Calculated properties

## CdBeGeSe4 (I-4), temperature: 300, carriers: holes, doping: 19
DFT (r2SCAN) results
polar optical phonon (POP) fraction of intrinsic hole scattering at 300 K: 89 %
valence-band deformation potential: 0.9 eV
ε_∞ used in AMSET: 6.6

## YFe2H (C2/m)
DFT (r2SCAN) results
current polarization (j_↑ − j_↓)/(j_↑ + j_↓): 58 %
minimum directional plasma frequency: 2.74 eV
largest plasma energy ħω_p along any direction: 3.58 eV
ρλ product: 23.7 10⁻¹⁶ Ω m²
product of bulk resistivity and mean free path along the most favourable axis: 19.0 10⁻¹⁶ Ω m²
ρ × λ (worst-case axis): 28.4 10⁻¹⁶ Ω m²

## Li6TeO6 (R-3)
DFT (r2SCAN) results
optical dielectric constant: 2.93

## half-Heusler HfPtGe (F-43m), temperature: 300
Boltzmann equation in PBEsol results
average lattice thermal conductivity at 300 K (PBEsol): 18.4 W/m-K

## Nb3TeBr7 (P3m1, No. 156)
r2SCAN with spin-orbit coupling results
fraction of the CBM spin texture along a single axis (r2SCAN): 77 %
conduction-band-edge spin splitting calculated with r²SCAN: 4 meV
single-axis spin fraction at the valence band edge in r²SCAN: 64 %
VBM spin splitting (r2SCAN): 4 meV
r²SCAN linear spin-splitting constant α_CBM: 0.05 eV Å

## BaCu2S2 (I4/mmm, No. 139)
DFT-PBE results
net magnetization: 0.00 μB/atom

## Zn2MoO4Br2 (C2, No. 5)
r2SCAN+D4 results
net magnetization: 0.00 μB/atom

## Cu2MgSiSe4 (I-42m, No. 121), temperature: 300
Boltzmann equation in PET-MAD, on a structure that the potential relaxed and DFT didn't results
orientationally averaged κ_ph at T = 300 K from the BTE with MLIP force constants: 3.97 W/m-K
highest principal lattice thermal conductivity at 300 K from the Peierls–Boltzmann equation with a machine-learned force field: 4.21 W/m-K
lowest principal lattice thermal conductivity (LTC) at 300 K from a phonon BTE calculation with a machine learning potential (MLP): 3.49 W/m-K
κ_L anisotropy (max/min) at 300 K from the phonon BTE with an ML potential: 1.21
average isotopically pure lattice thermal conductivity at 300 K (BTE, machine-learning potential): 4.03 W/m-K
average phonon linewidth-to-frequency ratio at 300 K from the Boltzmann transport equation with a machine-learned interatomic potential: 2.5 %

## Li2BiInS4 (P2/c, No. 13)
DFT (r2SCAN) results
static dielectric constant κ: 72.5

## Hf2N2S (Immm, No. 71)
hybrid DFT (HSE06) results
calculated energy gap: 3.20 eV

## Ba2Mg3MnSb4 (P3m1, No. 156)
r2SCAN+rVV10, averaged at 300 K results
average hole effective mass: 0.52 m₀

## Li2CuZn3 (P-3m1, No. 164)
DFT (r2SCAN) results
net magnetization: 0.00 μB/atom

## TlAg3S2 (C2/m, No. 12)
DFT (r2SCAN) results
crystal density: 7.36 g cm⁻³
decomposition energy ΔE_d (compound minus competing phases): 33 meV per atom
cohesive energy: 2.96 eV per atom

## LuYRh2 (P4/mmm, No. 123)
DFT (r2SCAN) results
net magnetization: 0.00 μB/atom

## NaNO3 (Cc, No. 9)
DFT-PBEsol results
static dielectric constant κ: 5.9
measured: NaNO3 (R-3c): static permittivity = 5.2 (293 K)

## ZrIn3 (I4/mmm)
DFT (r2SCAN) results
transport spin polarization (negative if minority spins dominate): 0.0 %
minimum directional plasma frequency: 2.98 eV
largest plasma energy ħω_p along any direction: 4.60 eV
ρλ product: 22.4 10⁻¹⁶ Ω m²
product of bulk resistivity and mean free path along the most favourable axis: 18.4 10⁻¹⁶ Ω m²
ρ × λ (worst-case axis): 39.9 10⁻¹⁶ Ω m²